DFT results

Calculations on the reaction O-H* + Mo(cht)(CO)3 → O-Mo(CO)3(cht·H)* (Mo(cht)(CO)3 = tricarbonyl(cycloheptatriene)molybdenum) on Cu₂O(100) with 5.6 bridging OH/nm² (model of native copper oxide) (lateral cell area: 1.43 nm²) with r²SCAN+rVV10 yield a net Bader charge of the reacting O atom at the TS of -1.13 e, a net Bader charge of the reacting H atom at the TS of 0.37 e, a net Bader charge of the reacting Mo atom at the TS of 1.52 e and a net Bader charge of the reacting C atom at the TS of -0.13 e.

With r²SCAN+rVV10, we obtain for the reaction O-[C2H6ClSi]* + HfCl4 → O-HfCl3* + [C2H6ClSi]Cl at a full inhibitor layer of dichlorodimethylsilane (bound by SiMe2Cl2 + H* → SiC2H6Cl* + HCl; 2.8 per nm²), less one molecule per cell, on a-SiO₂ (4.1 OH/nm²) (lateral cell area: 1.45 nm²) (remark: one patch of a glass that a learned potential made; the slab has a lower form) a net Bader charge of the reacting O atom at the TS of -1.65 e, a net Bader charge of the reacting Si atom at the TS of 2.94 e, a net Bader charge of the reacting Hf atom at the TS of 2.45 e and a net Bader charge of the reacting Cl atom at the TS of -0.68 e.

Calculations on the reaction O-H* + MoO2Cl2 → O-MoO2Cl* + HCl at a full inhibitor layer of aniline (bound by aniline + OH* → C6H6N* + H2O; 4.2 per nm²), less one molecule per cell, on amorphous HfO2 with 6.7 OH per nm² (1.19 nm² cell) with r²SCAN+rVV10 (remark: one patch of a glass that a learned potential made) yield a net Bader charge of the reacting O atom at the TS of -1.17 e, a net Bader charge of the reacting H atom at the TS of 0.47 e, a net Bader charge of the reacting Mo atom at the TS of 2.63 e and a net Bader charge of the reacting Cl atom at the TS of -0.49 e.

With r²SCAN+rVV10, we obtain for the reaction [C2H3O2]* + AlMe2(OiPr) → Me* + [C2H3O2]AlMe(OiPr)* (AlMe2(OiPr) = isopropoxodimethylaluminium) at a full inhibitor layer of acetic acid (bound by AcOH + OH* → C2H3O2* + H2O; 5.4 per nm²), less one molecule per cell, on a-Al₂O₃ (7.2 OH/nm²) (lateral cell area: 1.11 nm²) (remark: an unconfirmed saddle; one patch of a glass that a learned potential made; the reference layer relaxed to a lower form; the slab has a lower form) a net Bader charge of the reacting O atom at the TS of -1.48 e and a net Bader charge of the reacting C atom at the TS of -0.78 e.

With r²SCAN+rVV10, we obtain for the reaction OH* + BuSH → SBu* + H2O (BuSH = butanethiol) on Mo native oxide, modeled as a-MoO₃ with 4.1 OH/nm² (lateral cell area: 1.46 nm²) (remark: one patch of a glass that a learned potential made) a net Bader charge of the reacting O atom at the TS of -1.18 e, a net Bader charge of the reacting S atom at the TS of -0.43 e and a net Bader charge of the reacting H atom at the TS of 0.52 e.

Calculations on the reaction Ru(tmm)(CO)3 → Ru(tmm)(CO)2* + CO (Ru(tmm)(CO)3 = tricarbonyl(trimethylenemethane)ruthenium) at a full inhibitor layer of butylphosphonic acid (bound by BuPO3H2 + OH* → PC4H10O3* + H2O; 1.4 per nm²), less one molecule per cell, on amorphous WO3 with 4.1 OH per nm² (a model of tungsten's native oxide) (1.46 nm² cell) with r²SCAN+rVV10 (remark: an unconfirmed saddle; one patch of a glass that a learned potential made) yield a net Bader charge of the reacting O atom at the TS of -1.19 e, a net Bader charge of the reacting Ru atom at the TS of 0.86 e and a net Bader charge of the reacting C atom at the TS of 1.07 e.

Calculations on the reaction O-H* + SiMe2(NMe2)2 → O-SiMe2(NMe2)* + HNMe2 (SiMe2(NMe2)2 = bis(dimethylamino)dimethylsilane) on hydroxylated ZrO₂(-111) in the monoclinic phase, with 4.5 bridging OH/nm² (lateral cell area: 1.33 nm²) with r²SCAN+rVV10 yield a net Bader charge of the reacting O atom at the TS of -1.31 e, a net Bader charge of the reacting H atom at the TS of 0.51 e, a net Bader charge of the reacting Si atom at the TS of 3.02 e and a net Bader charge of the reacting N atom at the TS of -1.38 e.

With r²SCAN+rVV10, we obtain for the reaction O-H* + SiH3(NiPr2) → O-SiH3* + HNiPr2 (first ligand exchange) on a-InGaZnO₄ with 6.9 OH/nm² (1.16 nm² slab cell) (remark: one patch of a glass that a learned potential made) a net Bader charge of the reacting O atom at the saddle point of -1.30 e, a net Bader charge of the reacting H atom at the saddle point of 0.52 e, a net Bader charge of the reacting Si atom at the saddle point of 2.87 e and a net Bader charge of the reacting N atom at the saddle point of -1.37 e.

With r²SCAN+rVV10, we obtain for the reaction [C5H9O2]* + Mo(CO)6 → [C5H9O2]Mo(CO)5* + CO at a full inhibitor layer of pivalic acid (bound by tBuCOOH + NH2* → C5H9O2* + NH3; 3.4 per nm²), less one molecule per cell, on amorphous Si₃N₄ with 4.3 NH₂ and 4.3 NH per 100 Å² of surface (lateral cell area: 1.16 nm²) (remark: one patch of a glass that a learned potential made; the slab has a lower form) a net Bader charge of the reacting O atom at the TS of -1.25 e, a net Bader charge of the reacting Mo atom at the TS of 1.47 e and a net Bader charge of the reacting C atom at the TS of 1.15 e.

With r²SCAN+rVV10, we obtain for the reaction OH* + H2 → H* + H2O on TiN(111), with a full layer of O in the places of the next N, and H on one O in three (0.93 nm² cell) a net Bader charge of the reacting O atom at the TS of -1.25 e.

Calculations on the reaction RuO4 → RuO3* + O* at a full inhibitor layer of hexanethiol (bound by HexSH → C6H13S* + ½ H2; 5.7 per nm²), less one molecule per cell, on clean Ru(0001) (lateral cell area: 1.57 nm²) with r²SCAN+rVV10 (remark: an unconfirmed saddle) yield a net Bader charge of the reacting O atom at the TS of -0.90 e.

Calculations on the reaction O-H* + HfCl4 → O-HfCl3* + HCl at a full inhibitor layer of aniline (bound by aniline + OH* → C6H6N* + H2O; 3.9 per nm²), less one molecule per cell, on a-Ta₂O₅ (4.7 OH/nm²) (lateral cell area: 1.27 nm²) with r²SCAN+rVV10 (remark: one patch of a glass that a learned potential made; the slab has a lower form) yield a net Bader charge of the reacting O atom at the TS of -1.25 e, a net Bader charge of the reacting H atom at the TS of 0.47 e, a net Bader charge of the reacting Hf atom at the TS of 2.47 e and a net Bader charge of the reacting Cl atom at the TS of -0.54 e.

Calculations on the reaction O-H* + Ge2H6 → O-GeH2(GeH3)* + H2 on a-Si₂N₂O surface with 1.7 NH₂ nm⁻², 3.4 OH nm⁻² and 3.4 NH nm⁻² (lateral cell area: 1.18 nm²) with r²SCAN+rVV10 (remark: one patch of a glass that a learned potential made; the slab has a lower form) yield a net Bader charge of the reacting O atom at the TS of -1.57 e and a net Bader charge of the reacting Ge atom at the TS of 1.12 e.

With r²SCAN+rVV10, we obtain for the reaction O-H* + Mo(NtBu)2(NMe2)2 → O-Mo(NtBu)2(NMe2)* + HNMe2 (Mo(NtBu)2(NMe2)2 = bis(tert-butylimido)bis(dimethylamido)molybdenum) on a-TiO₂ (4.1 OH/nm²) (lateral cell area: 1.46 nm²) (remark: one patch of a glass that a learned potential made) a net Bader charge of the reacting O atom at the TS of -1.26 e, a net Bader charge of the reacting H atom at the TS of 0.58 e, a net Bader charge of the reacting Mo atom at the TS of 2.30 e and a net Bader charge of the reacting N atom at the TS of -1.16 e.